rhombohedral KLaO2 (0001)/cubic CeO2 (111) stack by r2SCAN+rVV10 -> separation work 0.384 J m-2, shortest nearest-neighbor distance across the interface 3.09 Å, interface dipole -2.31 eV
cubic CoSi (111)/orthorhombic NiSi (011) stack by r2SCAN+rVV10 -> separation work 3.67 J m-2, shortest nearest-neighbor distance across the interface 2.17 Å, contact potential difference Φ(CoSi) − Φ(NiSi) 0.320 eV
C15 YNi2 (111)/tetragonal GeO2 (101) stack by r2SCAN+rVV10 (remark: this method failed a lab check: work of separation) -> separation work 4.55 J m-2
bcc Na (100)/tetragonal Sr3Ti2O7 (001) stack by r2SCAN+rVV10 (remark: this method failed a lab check: work of separation) -> separation work 0.507 J m-2
tetragonal Pt3Ge (211)/cubic TiC (100) stack by r2SCAN+rVV10 -> separation work 3.03 J m-2, shortest nearest-neighbor distance across the interface 1.99 Å, contact potential difference Φ(Pt3Ge) − Φ(TiC) 0.644 eV
zinc-blende BeTe (110)/tetragonal K2HgO2 (101) stack, lattice match 3 by r2SCAN+rVV10 -> separation work 0.167 J m-2, shortest nearest-neighbor distance across the interface 3.37 Å, interface dipole 0.500 eV
Fm-3m Ag(111) on R-3m RbPrSe2(0001) by r2SCAN+rVV10 (remark: this method failed a lab check: work of separation) -> separation work 0.274 J m-2
monoclinic Y2SiO5 (20-1)/chalcopyrite CuBS2 (110) stack by r2SCAN+rVV10 -> separation work 0.793 J m-2, shortest nearest-neighbor distance across the interface 1.39 Å, interface dipole -0.834 eV
half-Heusler LiAlSi (110)/tetragonal CuGaSe2 (101) stack by r2SCAN+rVV10 -> separation work 1.20 J m-2, shortest nearest-neighbor distance across the interface 2.26 Å, interface dipole -0.368 eV
cubic SrZrO3 (100)/tetragonal NdOBr (001) stack by r2SCAN+rVV10 -> separation work 0.440 J m-2, shortest nearest-neighbor distance across the interface 3.09 Å, interface dipole 0.523 eV
Ag (001)/WC-terminated W2C (110) stack by r2SCAN+rVV10 -> ideal work of separation (W_sep) 2.32 J m-2, effective work of adhesion min(W_sep, 2γ_metal) 2.32 J m-2, equilibrium contact angle 38.0 °, separation between the metal and substrate slabs 1.72 Å
rhombohedral RbSmSe2 (10-14)/cubic Ge (100) stack by r2SCAN+rVV10 -> separation work 0.793 J m-2, shortest nearest-neighbor distance across the interface 2.54 Å, interface dipole -1.15 eV
Pd (001)/PbWO4 (101) stack by r2SCAN+rVV10 (remark: this method failed a lab check: a work of adhesion's change between two substrates) -> ideal work of separation (W_sep) 0.940 J m-2, effective work of adhesion min(W_sep, 2γ_metal) 0.939 J m-2, equilibrium contact angle 124 °
bcc Na (110)/cubic TiPtSn (110) stack by r2SCAN+rVV10 (remark: this method failed a lab check: work of separation) -> separation work 1.48 J m-2
I4/mmm Y2BiO2(101) on P63/mmc Ru(10-10) by r2SCAN+rVV10 -> separation work 2.09 J m-2, shortest nearest-neighbor distance across the interface 2.17 Å, contact potential difference Φ(Y2BiO2) − Φ(Ru) -1.23 eV
fcc Pt (100)/cubic KZnF3 (100) stack by r2SCAN+rVV10 (remark: this method failed a lab check: work of separation) -> separation work 0.906 J m-2
SiC (100) (F-43m)/tetragonal Ba2PbO4 (001) stack by r2SCAN+rVV10 -> separation work 3.23 J m-2, shortest nearest-neighbor distance across the interface 1.61 Å, interface dipole 2.98 eV
cubic LaSn3 (110)/cubic CdTe (110) stack by r2SCAN+rVV10 (remark: this method failed a lab check: work of separation) -> separation work 1.08 J m-2
Pm-3m CuAu3(111) on P63/mmc Ru(0001), fit 2 by r2SCAN+rVV10 -> separation work 3.37 J m-2, shortest nearest-neighbor distance across the interface 2.59 Å, contact potential difference Φ(CuAu3) − Φ(Ru) 0.0506 eV
cubic NbRuSb (110)/cubic CdF2 (110) stack by r2SCAN+rVV10 -> separation work 1.42 J m-2, shortest nearest-neighbor distance across the interface 1.91 Å, interface dipole 0.307 eV
tetragonal InBi (001)/β-W (100) stack by r2SCAN+rVV10 -> separation work 2.56 J m-2, shortest nearest-neighbor distance across the interface 2.88 Å, contact potential difference Φ(InBi) − Φ(W) -0.532 eV
fcc Pt (111)/orthorhombic SrCaSn (100) stack, lattice match 2 by r2SCAN+rVV10 (remark: this method failed a lab check: work of separation) -> separation work 2.06 J m-2
rock-salt MgO (100)/cubic SrS (100) stack by r2SCAN+rVV10 -> separation work 0.396 J m-2, shortest nearest-neighbor distance across the interface 2.93 Å, interface dipole 0.0717 eV
Fm-3m CdF2(111) on P21/c XeF4(100) by r2SCAN+rVV10 -> separation work 0.261 J m-2, shortest nearest-neighbor distance across the interface 2.40 Å, interface dipole 0.424 eV
bcc Na (100)/kesterite Cu2ZnGeTe4 (001) stack by r2SCAN+rVV10 (remark: this method failed a lab check: work of separation) -> separation work 1.61 J m-2
R-3m RbLaO2(0001) on Fd-3m Si(100), fit 3 by r2SCAN+rVV10 -> separation work 0.314 J m-2, shortest nearest-neighbor distance across the interface 3.62 Å, interface dipole -3.55 eV
Os(0001) on TiC(001) (rock salt structure) by r2SCAN+rVV10 -> ideal work of separation (W_sep) 3.69 J m-2, effective work of adhesion min(W_sep, 2γ_metal) 3.69 J m-2, equilibrium contact angle 89.2 °, separation between the metal and substrate slabs 1.53 Å
Sn (100)/MgO (110) stack by r2SCAN+rVV10 (remark: this method failed a lab check: a work of adhesion's change between two substrates) -> ideal work of separation (W_sep) 0.970 J m-2, effective work of adhesion min(W_sep, 2γ_metal) 0.970 J m-2, equilibrium contact angle 50.7 ° [experiment: Sn on MgO: work of adhesion 0.084 J/m² (single crystal, (111) face, 873 K, liquid metal, from contact angle)]
monoclinic Pt6Si5 (001)/rhombohedral GeTe (11-20) stack by r2SCAN+rVV10 (remark: this method failed a lab check: work of separation) -> separation work 1.52 J m-2
orthorhombic Bi2SiO5 (110)/tetragonal CuGaSe2 (110) stack by r2SCAN+rVV10 -> separation work 0.871 J m-2, shortest nearest-neighbor distance across the interface 1.88 Å, interface dipole -2.45 eV
bcc Li (100)/cubic YIr2 (100) stack, lattice match 3 by r2SCAN+rVV10 -> separation work 2.60 J m-2, shortest nearest-neighbor distance across the interface 2.43 Å, contact potential difference Φ(Li) − Φ(YIr2) -1.71 eV
PbFCl-type LaSF (101)/cubic SrTiO3 (100) stack, lattice match 2 by r2SCAN+rVV10 -> separation work 0.996 J m-2, shortest nearest-neighbor distance across the interface 2.19 Å, interface dipole 0.395 eV